Within HSE12s, NiRu2Mo (P4/mmm) is found to have a density of states within about 0.2 eV of the Fermi energy of 0.400 states/eV per atom and a mean carrier speed at the Fermi energy of 7.104 10⁵ m/s.
Within HISS, Ni3Pb (Pm-3m) is found to have a density of states within about 0.2 eV of the Fermi energy of 0.312 states/eV per atom and a mean carrier speed at the Fermi energy of 2.949 10⁵ m/s.
ScTiCu (P4/nmm) was studied in HSE06, where its density of states within about 0.2 eV of the Fermi energy equals 0.878 states/eV per atom.
Within LDA, AlB4P4Sb (Imm2) is found to have a density of states within about 0.2 eV of the Fermi energy of 0.038 states/eV per atom.
Al2Cu2NiIrMo2 (P-4m2) was studied in r2SCAN, where its density of states within about 0.2 eV of the Fermi energy equals 0.870 states/eV per atom.
Within PBEsol, Al4Cu2Pt (Cmmm) is found to have a density of states within about 0.2 eV of the Fermi energy of 0.187 states/eV per atom, a Voigt–Reuss–Hill shear modulus of 71.85 GPa, a polycrystalline Young's modulus (Hill) of 183.8 GPa, a Hill-averaged Poisson ratio of 0.279, a speed of sound (longitudinal, polycrystalline) of 5.767 km s⁻¹ and a v_t (polycrystal) of 3.194 km s⁻¹.
TiBe5 (P6/mmm) was studied in LDA+SOC, where its density of states within about 0.2 eV of the Fermi energy equals 0.330 states/eV per atom.
Within LDA, Al2SrH2 (P-3m1) is found to have a density of states within about 0.2 eV of the Fermi energy of 0.056 states/eV per atom.